DFT results

Calculations on SiH2Br adsorbed on Sc/Si-terminated ScSi(010) (axes c < a < b) with rev-vdW-DF2 (remark: a bond is so stretched that an adsorbate may be little more than its pieces; some starts fell apart, so it may be short-lived) yield a minimum Si-Si bond length between adsorbate and surface of 2.49 angstrom, a nearest surface Sc distance from adsorbate Si of 2.76 angstrom, a nearest surface Sc distance from adsorbate H of 2.03 angstrom, a nearest surface Sc distance from adsorbate Br of 2.70 angstrom and a longest Si-H bond length in the adsorbate of 1.64 angstrom.
With r2SCAN+rVV10, we obtain for Si(111), with one H on each top Si atom, after adsorbing 3.5 HCl per nm² (1.15 nm² cell) (remark: a rebuilt layer, which a real surface needn't reach) a mean net atomic charge (Bader) of added Cl with 1 Si neighbours of -0.77 e and a mean Cl-Si bond length for added Cl bonded to 1 Si of 2.057 angstrom.
Calculations on an O atom (bonded to 1 In, 1 Ga and 1 Zn; 3.98 Å from the defect) at an O vacancy holding one H (charge -1; as H on metal; the missing O was bonded to 1 In, 1 Ga and 1 Zn; nearest metals Ga at 1.4 Å, In at 1.7 Å, Zn at 2.2 Å, Zn at 3.3 Å and In at 3.5 Å) in InGaZnO4 in the amorphous phase with DFT-r2SCAN (remark: not checked against measurements; a learned potential made the glass; metals trap two of the electrons, and in HSE06 such forms are almost never as stable as charge +1; without the cell's charged background, about 0.2 eV higher per unit of positive charge; with the core hole its sign may differ) yield a ΔE_B(O 1s, initial state) with respect to the pristine-film O average of -0.26 eV and an initial-state contribution to the O 1s binding energy shift, referenced to the same atom with no defect present of 0.06 eV.
With HSE06 ΔSCF on r2SCAN+rVV10 geometries, we obtain for a Cl atom (in Cl2HHfO2; bonded to Hf; one of 2 alike) of the adsorbed product of the step O-HfCl3* + H2O2 → O-HfCl2(OOH)* + HCl (earlier: HfCl4 binds at O-H and loses Cl as HCl) on α-cristobalite SiO2(101) with 4.9 single silanols per nm² (coverage 0.61 per nm²) (remark: not checked against measurements; the product may have lower forms) a Cl 2p3/2 binding energy shift relative to Cl bonded to Hf in gas-phase HfCl4 of -1.30 eV.
With DFT-r2SCAN, we obtain for an O atom (bonded to 4 In; 3.71 Å from the defect) at an O vacancy holding one H (charge +1; as H on metal; the missing O was bonded to 2 In and 2 Zn; nearest metals Zn at 1.8 Å, Zn at 1.9 Å, In at 2.0 Å, In at 2.6 Å and In at 3.7 Å) in amorphous In-Ga-Zn-O (In:Ga:Zn = 4:2:3) (remark: such values missed their lab check; a learned potential made the glass) a ¹⁷O quadrupolar coupling constant C_Q of 3.13 MHz and an asymmetry η_Q of the quadrupole coupling tensor of 0.29.
With scalar-relativistic r2SCAN, we obtain for an isolated neutral Cd–W atom pair (lowest electronic state found, the interaction energy over the bare nuclei's repulsion) (remark: not checked against measurements; lacks spin-orbit coupling, which matters here) a screening function at an interatomic distance of 1.1 Å of 0.00361, a screening function at an interatomic distance of 1.2 Å of 0.00257, a screening function at an interatomic distance of 1.3 Å of 0.00184, a screening function at an interatomic distance of 1.4 Å of 0.00133, a screening function at an interatomic distance of 1.5 Å of 0.000962 and a screening function at an interatomic distance of 1.6 Å of 0.000693.
Calculations on the reaction AsH3(g) → AsH2* + H* (dissociative adsorption) at the two atoms of one dimer (bare Si and bare Si) on clean (2×1)-reconstructed Si0.25Ge0.75(001) (2.51 nm² cell) with RPBE//r2SCAN+rVV10 (remark: not checked against measurements; one random arrangement of the alloy) yield an adsorption energy before reaction (negative if bound) of -0.38 eV and a reaction energy ΔE, separated reactants → product of -1.78 eV.
With scalar-relativistic r2SCAN, we obtain for an isolated pair of neutral Ca and Mn atoms (lowest electronic state found, positive if the Mn end is positive) an electric dipole moment at an internuclear distance of 0.5 Å of -2.69 D, an electric dipole moment at an internuclear distance of 0.6 Å of -2.40 D, an electric dipole moment at an internuclear distance of 0.7 Å of -2.44 D, an electric dipole moment at an internuclear distance of 0.8 Å of -0.72 D, an electric dipole moment at an internuclear distance of 0.9 Å of 1.06 D and an electric dipole moment at an internuclear distance of 1 Å of 1.40 D.
Calculations on C on Si's site in fluorite-type CoSi2 (space group Fm-3m) with DFT-PBEsol (remark: not checked against measurements) yield a defect relaxation volume of -6.6 Å3, a biaxial strain coefficient of the formation energy, (001) plane, tensile strain positive of 63 meV/% and a slope of defect formation energy vs. axial tensile strain, uniaxial stress in the [100] direction of 19 meV/%.
With r2SCAN+rVV10, we obtain for the reaction Hf(NMe2)4 → C8H23HfN4* + H* (by C-H scission; Hf(NMe2)4 = tetrakis(dimethylamido)hafnium) at a full inhibitor layer of pivalic acid (bound by tBuCOOH → C5H9O2* + ½ H2; 3.4 per nm²), less one molecule per cell, on bare Cu(111) (1.48 nm² cell) (remark: the inhibitors move aside, over an unknown barrier) a transition-state Bader charge of the reacting Cu atom of 0.09 e, a transition-state Bader charge of the reacting C atom of 0.55 e and a transition-state Bader charge of the reacting H atom of -0.23 e.
With DFT-PBEsol, we obtain for Gd,F-codoped polar orthorhombic Hf0.5Zr0.5O2 (Pca2₁) with Gd on 3.12% of cation sites and F on 1.56% of anion sites (stress-free, one quasi-random Zr16Hf15GdO63F cell, single domain, axis 1 the long one and 3 along the polarization as counted from fluorite) (remark: not checked against measurements) a piezoelectric coefficient d33 of -2.3 pm/V, a piezoelectric coefficient d31 of -2.4 pm/V, a piezoelectric coefficient d32 of -2.4 pm/V, a piezoelectric coefficient d15 of -2.8 pm/V, a piezoelectric coefficient d24 of 8.6 pm/V and a piezoelectric strain coefficient d33,f of a laterally clamped film, along c of -3.90 pm/V.
With PBEsol on HSE06 geometries, we obtain for interstitial H next to interstitial H in monoclinic HfO2 (space group P21/c) (charge -1, spin 1/2, about Ci symmetry, nucleus: Hf with 7 O at 2.05 to 2.25 Å, 4.62 Å from the atom with the most spin, mean of 2 alike) (remark: hardly checked against measurements for such a metal; this charge is never the stable one; the orbital term is left out, and may be large; the isotropic part lacks core polarization) a Hf-177 isotropic HFCC of 11.5 MHz and an axial part (A∥ − A_iso)/2 of the ¹⁷⁷Hf hyperfine tensor of -0.35 MHz.
With PBE0-D3(BJ), we obtain for the gas-phase reaction TaCl3(NH2)2 → TaCl3(NH2) + NH2 a r(Ta-N), leaving ligand, reactant geometry of 1.961 angstrom, a total Wiberg-Mayer bond order to the dissociating ligand of 1.06, a relaxed force constant of the dissociating bond of 380 N/m, a Bader charge of the leaving ligand in the reactant of -0.48 e and a vertical bond dissociation energy, electronic energy only of 442 kJ/mol.
With optB88-vdW//rev-vdW-DF2, we obtain for the reaction Al(CH3CH(CH3)O)(CH3)2* → Al(CH3)2* + CH3CH(CH3)O* on Al-terminated Al3Ti(110) (remark: the same calculation in rev-vdW-DF2 missed its lab check; only an estimate, as no saddle converged; a reactant or product has no intact minimum) an E_TS − E(gas-phase reactant) of -1.41 eV.
With transition-state theory with Eckart tunneling on PBE0-D3(BJ)//ωB97X-D3(BJ), we obtain for the gas-phase reaction Hf(MeCp)2(CH3)2 + cyclo[CH2SiH2CH2SiH2] → Hf(CH2SiH2CH2SiH2CH3)(MeCp)2(CH3) (second reactant: a molecular model of a carbosilane ring of two Si; surface modeled: a low-k organosilicate) (remark: not checked against measurements; another of the model's groups binds in the highest saddle, which may lie too low) a log10(k_∞/cm³ molecule⁻¹ s⁻¹) at 100 °C of -38.4, a log10(k_∞/cm³ molecule⁻¹ s⁻¹) at 200 °C of -34.0, a log10(k_∞/cm³ molecule⁻¹ s⁻¹) at 300 °C of -31.1 and a log10(k_∞/cm³ molecule⁻¹ s⁻¹) at 400 °C of -29.1.
With r2SCAN ΔSCF on r2SCAN+rVV10 geometries, we obtain for an F atom (in F5W; bonded to W, and to Mo of the surface; one of 2 alike) of the adsorbed product of the step WF6 → WF5* + F* on Mo(110) slab with a p(2×1) array of O adatoms in threefold-coordinated hollows (½ monolayer) (coverage 0.89 per nm²) (remark: its lab check passed, but had no case like this; the product may have lower forms) a F 1s core-level binding energy relative to E_F (calibrated against one experimental peak) of 684.36 eV.